First-principles data

According to DFT (r2SCAN), tetragonal Zn$_5$PtNi$_4$ (P4/mmm) has a main component V$_{zz}$ of the EFG tensor at Pt of 21.0 ×10²¹ V/m² and an EFG asymmetry parameter η at the Pt site of 0.00. At the DFT (r2SCAN) level, tetragonal MnZr$_2$Sc (I4/mmm) shows an antiferromagnetic ordering temperature of 814 K, a mean-field critical temperature of 1000 K, a Weiss temperature θ$_W$ of 0.65 K, a total magnon bandwidth W$_{mag}$ of 199 meV, a maximum magnon velocity of 78 km/s and a magnon velocity (minimum) of 46 km/s. According to r2SCAN+rVV10 with HSE06 band edges, the cubic CdSe (111)A/rhombohedral GeSb$_2$Te$_4$ (0001) interface (remark: this method missed its lab check) has a ΔE$_c$ (CdSe relative to GeSb$_2$Te$_4$) of 0.78 eV. According to hybrid DFT (HSE06), Pb2NdAl3O8 (Pn-3m) (remark: 4f levels left out) has a theoretical energy gap including spin-orbit interaction of 3.54 eV and a theoretical smallest same-k valence-to-conduction gap with SOC of 3.82 eV. According to r2SCAN+rVV10, monoclinic Hg$_2$MgTe$_3$ (Cc) has a one-dimensional rms displacement of Mg atoms at 0 K of 0.065 Å, a one-dimensional rms displacement of Hg atoms at 0 K of 0.049 Å and a one-dimensional rms displacement of Te atoms at 0 K of 0.044 Å. According to DFT (r2SCAN), KHgAlF6 (P-31c) has a Hg NQCC (absolute value) of 165 MHz and a highest-frequency Hg NQR line of 82.6 MHz. According to r2SCAN + SOC, orthorhombic NiFeTa (Imma) has a magnetic anisotropy constant K of 0.80 MJ/m³ and a magnetocrystalline anisotropy (MCA) of 0.20 meV per magnetic atom. According to r2SCAN+rVV10 and r2SCAN, PrOI (P4/nmm) has an e⁻ polaron eff. mass of 2.7 m₀. At the DFT (r2SCAN) level, orthorhombic zinc titanium nitride (Pna2$_1$) shows a one-dimensional rms displacement of Zn atoms at 0 K of 0.042 Å, a one-dimensional rms displacement of Ti atoms at 0 K of 0.038 Å and a one-dimensional rms displacement of N atoms at 0 K of 0.053 Å. According to r2SCAN+rVV10, Sr2Au2Bi (Immm) has an Au NQCC (absolute value) of 461 MHz and a highest-frequency Au NQR line of 239 MHz. At the r2SCAN with HSE06 band edges level, a Nb$_{\mathrm{Ti}}$ center in triclinic TiCa$_4$N$_4$ (P$\bar{1}$) (in the growth regime where the defect forms most readily) (remark: further charges may be stable) shows a formation energy in the +1 charge state with the Fermi level at the valence band maximum of -2.18 eV. According to DFT (r2SCAN), gold-197 Mössbauer spectra of tetragonal InAu$_2$Pd$_9$ (P4/mmm) has an Au quadrupole splitting of 0.00 mm/s, a main component V$_{zz}$ of the EFG tensor at Au of 0.008 ×10²¹ V/m² and an EFG asymmetry parameter η at the Au site of 0.00. At the DFT (r2SCAN) level, ilmenite-type LiNbO3 (R-3) shows a polaron mass for holes of 6.8 m₀. At the DFT (r2SCAN) level, tetragonal IrCa$_2$Si$_2$ (P4/mbm) shows an Ir NQCC (absolute value) of 761 MHz, a highest-frequency Ir NQR line of 381 MHz, a main component V$_{zz}$ of the EFG tensor at Si of -1.77 ×10²¹ V/m² and an EFG asymmetry parameter η at the Si site of 0.41. According to DFT (r2SCAN), Rb4PuO5 (I4/m) has a theoretical bandgap energy of 1.07 eV. According to HSE06 + SOC, holes in monoclinic AlBiS$_3$ (P2$_1$/c) has a highest power factor normalised by the relaxation time at 900 K of 38 ×10¹⁰ W/(m K² s). According to r2SCAN+U, EuGaGe (P63/mmc) has a Weiss temperature θ$_W$ of -2.8 K. According to DFT (r2SCAN), rhombohedral IrEuCa$_2$O$_6$ (R$\bar{3}$) has an Ir NQCC (absolute value) of 72.5 MHz and a highest-frequency Ir NQR line of 36.2 MHz. According to DFT (r2SCAN), tetragonal Tl$_2$Au (I4/mcm) has a main component V$_{zz}$ of the EFG tensor at Au of -20.7 ×10²¹ V/m², an EFG asymmetry parameter η at the Au site of 0.00, an Au NQCC (absolute value) of 273 MHz and a highest-frequency Au NQR line of 137 MHz. According to r2SCAN+rVV10 with HSE06 band edges, the cubic PbSe (111)/rhombohedral Ga$_2$O$_3$ (0001) interface (remark: this method missed its lab check) has a ΔE$_c$ (PbSe relative to Ga$_2$O$_3$) of -0.92 eV. At the DFT (r2SCAN) level, apatite-type Os$_3$Ba$_5$O$_{15}$Cl shows a main component V$_{zz}$ of the EFG tensor at Os of 63.9 ×10²¹ V/m², an EFG asymmetry parameter η at the Os site of 0.02, an Os NQCC (absolute value) of 1328 MHz and a highest-frequency Os NQR line of 664 MHz. According to hybrid DFT (HSE06), a vanadium-for-Cu substitution in hexagonal CuCaSb (P6$_3$/mmc) has a (0/1−) acceptor level above the valence band of 0.16 eV and a (0/1−) acceptor level below the conduction band of 0.14 eV. According to DFT (r2SCAN), orthorhombic SnIn$_4$Ca (Cmcm) has a formation energy relative to the convex hull of 64 meV/atom. According to HSE06 + SOC, n-type conduction in hexagonal ZnBaSi (P6$_3$/mmc) has a Seebeck coefficient (1e+18 cm⁻³ doping, 900 K) of 0 uV/K and a Seebeck coefficient (1e+20 cm⁻³ doping, 900 K) of -2 uV/K. At the r2SCAN+rVV10 with HSE06 band edges level, the hexagonal MoSe$_2$ (0001)/cubic PbSe (111) interface (remark: this method missed its lab check) shows a ΔE$_c$ (MoSe$_2$ relative to PbSe) of 0.13 eV. According to r2SCAN + SOC, Fe5Pt (Cmmm) has an orbital moment μ$_L$ of Pt for b-axis magnetisation of 0.119 Bohr magnetons and an orbital moment of Pt for c-axis magnetisation of 0.128 Bohr magnetons. At the DFT (r2SCAN) level, hexagonal AuLa$_3$GeS$_7$ (P6$_3$) shows an Au NQCC (absolute value) of 482 MHz and a highest-frequency Au NQR line of 241 MHz. At the hybrid DFT (HSE06) level, a random alloy of ZnSn0.125Si0.875As2 (I-42d) shows a theoretical bandgap bowing coefficient b of 0.30 eV. At the r2SCAN + SOC level, tetragonal AgCo$_3$Sc$_4$ (P4/mmm) shows a magnetic anisotropy constant K of 0.044 MJ/m³ and a magnetocrystalline anisotropy (MCA) of 0.012 meV per magnetic atom. At the r2SCAN+rVV10 level, monoclinic AuLaSrS$_3$ (P2$_1$/m) shows a main component V$_{zz}$ of the EFG tensor at Au of 27.9 ×10²¹ V/m², an EFG asymmetry parameter η at the Au site of 0.17, an Au NQCC (absolute value) of 369 MHz and a highest-frequency Au NQR line of 185 MHz. At the r2SCAN + SOC level, rhombohedral Pt$_2$NiLa (R$\bar{3}$m) shows a magnetic anisotropy constant K of -0.051 MJ/m³ and a magnetocrystalline anisotropy (MCA) of -0.034 meV per magnetic atom. According to HSE06 + SOC, holes in hexagonal Na3Bi (P63/mmc) has a Seebeck coefficient (1e+19 cm⁻³ doping, 900 K) of -15 uV/K.